Calculated properties

| Compound | System | Functional | Remark | ¹⁷O C_Q [MHz] | Quadrupolar asymmetry parameter η_Q |
|---|---|---|---|---|---|
| a-InGaZnO4 cooled at a rate of 270 × 10¹² K/s | O atom (bonded to 1 In, 1 Ga and 2 Zn; 3.92 Å from the defect) at an O vacancy holding one H (charge +1; as H on metal; the missing O was bonded to 2 In, 1 Ga and 1 Zn; nearest metals In at 2.0 Å, Zn at 2.2 Å, In at 2.8 Å, Ga at 3.3 Å and Ga at 3.5 Å) | r²SCAN | such values missed their lab check; a learned potential made the glass; includes a lasting rearrangement of the glass | 3.83 | 0.48 |